According to PET-MAD-S 1.6 (machine-learned potential), La4N3F3 (#10) (remark: without LO-TO splitting) has a highest-frequency Γ mode without LO–TO splitting of 555 cm-1.
At the PBE+D3(BJ) level, BiSbSe2Te (#12) shows a unit-cell parameter a of 19.36 Å, a b lattice parameter of 4.167 Å, a c of 7.235 Å, a density of 7.067 g/cm³, a mean distance to the closest neighbouring atom of 2.887 Å and a conventional unit cell angle β of 97.07 degrees.
According to revPBE, InGa4YN6 (#8) (remark: doubtful) has a hole eff. mass (directional harmonic avg.) of 0.503 m0.
At the SevenNet-0 (machine-learned potential) level, Sr3YSi8 (R32) shows a lowest optical phonon frequency at Γ (imaginary shown as negative) of 15.22 cm-1.